DFT results

Cl vacancy in Cd2AsCl2 (P21/c) (site 4e at 0.42 0.2 0.92) was studied in r2SCAN+rVV10 with HSE06 band edges, where its zero-phonon line for hole capture in charge state -3 equals 1.48 eV, its E$_{rel}$ (h⁺ capture at q = -3) equals 0.50 eV, its avg. phonon energy (h⁺ capture at q = -3) equals 15 meV, its lower bound on the Huang–Rhys factor S for hole capture in charge state -3 equals 32.7, its crossing-point barrier for nonradiative multiphonon hole capture by the center in charge state -3 equals 0.48 eV and its PL band maximum ħω_max for radiative capture of a VBM hole in charge state -3 equals 0.98 eV.
Ba$_2$Rh$_3$Ir$_2$B$_4$ (Fmmm, no. 69) was studied in r2SCAN meta-GGA, where its zz component of the Ir electric-field-gradient tensor in its principal axis system equals 34.4 ×10²¹ V/m² and its electric field gradient asymmetry η at the iridium nucleus equals 0.05.
ZrGeTe$_4$ (010) grown on Sb$_2$TeSe$_2$ (0001) was studied in r2SCAN+rVV10, where its interface dipole potential step ΔV equals 0.08 eV.
Within r2SCAN meta-GGA, a neutral Sn vacancy in LiNbO3-type ZnSnO$_3$ (R3c, no. 161) (at the Sn-rich extreme) is found to have a formation energy E$_f$ of 10.5 eV.
Within r2SCAN meta-GGA, Zr$_2$VIr$_3$ (P6$_3$/mmc, no. 194) is found to have a zz component of the Ir electric-field-gradient tensor in its principal axis system of -17.4 ×10²¹ V/m², an electric field gradient asymmetry η at the iridium nucleus of 0.22, a magnitude of the Ir quadrupole coupling constant of 344 MHz and a max. NQR freq. (Ir) of 173 MHz.
Tl$_2$CdGeTe$_4$ (I$\bar{4}$2m, no. 121) was studied in r2SCAN+rVV10, where its vib. free energy (100 K) equals 3 meV per atom.
Within r2SCAN with HSE06 band edges, a native Sn interstitial in TiSn$_2$O$_4$ (P4$_2$/mbc, no. 135) (in the growth limit that most favours this defect) (remark: further charges may be stable) is found to have an energy of formation for net charge +4 with the electron chemical potential at the VBM of -0.91 eV, an energy of formation for net charge +3 with the electron chemical potential at the VBM of 0.05 eV and an energy of formation for net charge +2 with the electron chemical potential at the VBM of 0.81 eV.
Within r2SCAN+rVV10, Ba$_6$PdP$_2$ (C2/m, no. 12) is found to have a net spin moment of 0.0 μ_B/atom.
Ba4PtCuZn2 (Amm2) was studied in r2SCAN+rVV10, where its resistivity–mean free path product along the worst axis equals 66.3 ×10⁻¹⁶ Ω m².
Within HSE06+SOC, hole-type charge carriers in CuAlBr$_4$ (P$\bar{4}$2c, no. 112) is found to have a S (600 K, doping 1e+18 cm⁻³) of 772 μV/K, a S (600 K, doping 1e+19 cm⁻³) of 574 μV/K, a S (600 K, doping 1e+20 cm⁻³) of 379 μV/K and a S (600 K, doping 1e+21 cm⁻³) of 200 μV/K.
Within r2SCAN meta-GGA, AgH$_3$C$_5$O$_3$S (P$\bar{1}$, no. 2) (at T = 300 K) is found to have a phonon frequency at which cumulative κ$_{lat}$ reaches 90% of the total of 92 cm⁻¹.
C$_{24}$H$_{10}$F$_{10}$Hg (P$\bar{1}$, no. 2) was studied in r2SCAN+rVV10, where its zz component of the Hg electric-field-gradient tensor in its principal axis system equals -117 ×10²¹ V/m², its electric field gradient asymmetry η at the mercury nucleus equals 0.19, its magnitude of the Hg quadrupole coupling constant equals 1098 MHz and its max. NQR freq. (Hg) equals 552 MHz.